First-principles data

triclinic Ca2ZrTiSi2O10 [P-1] by r2SCAN meta-GGA -> energy of formation -3.4 eV/atom
tetragonal Cs4InAsCl12 [P4/mmm] by r2SCAN+rVV10 -> electron mass (in the ab plane) 1.4 m_e, electron mass (along c) 2.0 m_e
orthorhombic Rb2AgCdBr5 [Cmc21] by r2SCAN+rVV10 -> energy above hull 22 meV/atom, cohesive energy 2.84 eV/atom, density 4.60 g/cm³
orthorhombic Ca2Rh5Sn4 [Fmmm] by r2SCAN meta-GGA -> plasma frequency 3.50 eV, rms Fermi velocity 5.01 ×10⁵ m/s, resistivity times mean free path 22.4 ×10⁻¹⁶ Ω m², lowest plasma frequency 1.74 eV, highest plasma frequency 5.26 eV, resistivity times mean free path along best axis 10.8 ×10⁻¹⁶ Ω m²